Compound  Case  Theory  Remark  Result
180° DW on (21$\bar{3}$0) in wurtzite-type InN  IDB*, kink density 1 per 2.5 cells, wall displacement via kink migration, ε$_{xx}$ = ε$_{yy}$ = +2% with z along the polar axis  r²SCAN  not checked against measurements; one structure has almost no gap  domain wall formation energy (DWE) 209.4 mJ/m²; Peierls energy barrier for one-step translation of the whole domain wall 106.0 mJ/m²
beta-Ga$_2$O$_3$  Mg-for-Ga substitution, S = 1/2 center of charge 0 and roughly C1 symmetry, on the Ga site coordinated by 6 O at 2.00 Å on average  PBEsol on HSE06 geometries  -  total gallium spin population -0.01 electrons; total magnesium spin population 0.00 electrons; total oxygen spin population 1.02 electrons
Si-site Zn at the Σ11 symmetric tilt grain boundary with (113) boundary plane and [1$\bar{1}$0] tilt axis in fluorite CoSi$_2$  solute swapped for a Si atom 1.4 Å from the plane of the boundary, one per 0.94 nm² of boundary area  r²SCAN  not checked against measurements  bulk-to-segregation-site energy difference for the solute, substitutional in bulk CoSi$_2$ as reference (negative = exothermic segregation) -0.92 eV
e + SnCl$_3$(OSiH$_3$) → Cl + SnCl$_2$(OSiH$_3$)+ + 2e (dissociative ionization, gas phase)  -  r2SCAN-D4//ωB97X-D3(BJ)  not checked against measurements  thermochemical reaction threshold ΔE(0 K) 12.03 eV
asymmetric 67° grain boundary (0 1 -3)/(-3 -2 3) in D023 Al3Zr  -  r²SCAN  not checked against measurements  specific grain boundary energy 1.2 J/m^2
the reaction AlF* → Al* + F* on Rh(111)  -  harmonic transition-state theory on RPBE//rev-vdW-DF2  -  log10 k$_{fwd}$ (s⁻¹) at 200 °C -13.4; log10 k$_{fwd}$ (s⁻¹) at 300 °C -8.9; log10 k$_{fwd}$ (s⁻¹) at 400 °C -5.7; lg(k$_{rev}$/s⁻¹) at 300 °C, site-normalised, unit coverages 12.5; reactive sticking coefficient at 300 °C (log10) -0.9
polar orthorhombic (Pca21) Hf0.5Zr0.5O2 with La on 6.25% of the cation sites and compensating vacancies on 1.56% of the O sites  (001) film at -1% biaxial strain, one quasi-random Hf15Zr15La2O63 cell, single domain, axis 1 the long one and 3 along the polarization as counted from fluorite  r2SCAN+rVV10  not checked against measurements  elastic constant C$_{11}$ 391 GPa; elastic constant C$_{22}$ 366 GPa; elastic constant C$_{33}$ 380 GPa; elastic constant C$_{23}$ 133 GPa; elastic constant C$_{13}$ 126 GPa; elastic constant C$_{12}$ 161 GPa
reaction Ru(dmpd)2* → Ru(CH3C(CH)CHC(CH2)CH3)(dmpd)* + H* on Ru(0001) precovered with 7.5 NH per nm²  1.59 nm² cell, dmpd: 2,4-dimethylpentadienyl  rev-vdW-DF2  the barrier may be too high, as the path starts above the reactants' lowest state  C–H distance in the transition state, breaking bond 1.59 angstrom; ν‡ (magnitude of the imaginary frequency, fixed slab) 798 cm-1; q$_{Bader}$(ads) at the TS -0.54 e; ΔZPE‡ (forward) -0.26 eV
gaseous AlMe(NCO)  name: (isocyanato)(methyl)aluminium  ωB97X-D3(BJ)  -  Al(center)–C(ligand) distance 1.961 angstrom; distance between the aluminum and nitrogen atoms 1.794 angstrom; θ_C-Al-N 115 degrees
pristine Cu(111)  Br atom (in Br3Si; bonded to Si) of reacted SiBr4 (split into Br3Si (on Cu) and Br (on Cu)), coverage 1.14 × 10¹⁴ cm⁻²  r2SCAN on r2SCAN+rVV10 geometries  other products may be lower  Br Bader charge (ground state) -0.64 e; Bader atomic charge q(Br) in the core-hole final state, hole charge counted -0.02 e; number of electrons gained by the adsorbate on core-hole formation from Bader analysis, which overestimates the charge transfer 0.67
Nb  substitutional Cu dopant  r²SCAN  the same calculation in PBEsol missed its lab check  isotropic elastic dipole (positive for lattice expansion) -6.5 eV
AlAs  Hf-for-Al substitution  DD-RSH-CAM  -  shortest Hf–As bond length, q = +1 2.57 angstrom; magnitude of the Hf displacement from its lattice site for defect charge +1 0.09 angstrom; shortest Hf–As bond length, q = 0 2.59 angstrom; magnitude of the Hf displacement from its lattice site for defect charge 0 0.05 angstrom
HfF$_4$ (100) surface  reaction HfCl2* + 2 F* → Hf vacancy + HfF2Cl2(g) at a top Hf atom (originally bonded to 6 F), 1.52 nm² supercell  RPBE//r2SCAN+rVV10  not checked against measurements; a state may be metastable  ΔE$_{des}$ of the etch product 0.27 eV
gaseous ReF4  name: rhenium tetrafluoride  ωB97M-V//ωB97X-D3(BJ)  -  lowest-energy spin multiplicity 4
Mo(NH2)Cp adsorbed on Mo/N-terminated β-Mo2N(001)  -  optB88-vdW//rev-vdW-DF2  the same calculation in rev-vdW-DF2 missed its lab check  formation energy (reference phases: Mo(s), CH$_4$(g), NH$_3$(g), H$_2$(g)) 3.53 eV
gallium zinc oxide (amorphous, 2 Ga per 1 Zn)  O atom (bonded to 3 Zn; 2.89 Å from the defect) at an O vacancy holding one H (charge +1; as H on metal; the missing O was bonded to 2 Ga and 2 Zn; nearest metals Ga at 1.8 Å, Zn at 2.1 Å, Ga at 2.4 Å, Zn at 2.6 Å and Ga at 3.4 Å)  LAK on r2SCAN geometries  such values missed their lab check; a learned potential made the glass  ¹⁷O C_Q 4.68 MHz